DFT results

At the r2SCAN level, NiRu$_{2}$Ir$_{6}$ [#12] shows a plasma frequency of 5.21 eV, a rms Fermi velocity of 3.99 ×10⁵ m/s, a resistivity times mean free path of 7.99 ×10⁻¹⁶ Ω m², a lowest plasma frequency of 4.87 eV, a highest plasma frequency of 5.37 eV and a resistivity times mean free path along best axis of 7.38 ×10⁻¹⁶ Ω m².
According to r2SCAN+rVV10, Cs$_{6}$Br$_{2}$Cl$_{3}$F [#12] has an energy above hull of 73 meV/atom, a cohesive energy of 3.31 eV/atom and a density of 3.69 g/cm³.